{"formula": "BaPd4Ga6(0001)", "sg": "P-6m2, no. 187", "xc": "r2SCAN", "surface energy per unit area [J/m^2]": 0.94}